hybrid DFT (HSE06) run on N_O point defect close to the interface of amorphous HfO2 on amorphous InGaZn4O7, d = 2.8 Å from interface 2 into a-HfO2, first shell 3 Hf / 1 Zn (remark: one site in one model; a metastable level; not converged with the cell's size; this method missed its lab check) finished: 0/-1 CTL referenced to the VBM of amorphous InGaZn4O7 = 1.75 eV, separation between the amorphous InGaZn4O7 conduction-band edge and the 0/-1 trap level, E_C − E_t = 0.72 eV, 0/-1 CTL referenced to the VBM of amorphous HfO2 = 1.69 eV, separation between the amorphous HfO2 conduction-band edge and the 0/-1 trap level, E_C − E_t = 3.86 eV
DFT (r2SCAN) run on N_O point defect close to the interface of amorphous Al2O3 on amorphous InGaZn4O7, site with 1 Al, 1 Ga and 2 Zn neighbors in amorphous Al2O3, 0.3 Å away from interface 1 (remark: one site in one model; a metastable level in HSE06; the glass itself may hold the carrier; includes a wider rearrangement of the stack; the same calculation in HSE06 missed its lab check) finished: 0/-1 CTL referenced to the VBM of amorphous InGaZn4O7 = 0.52 eV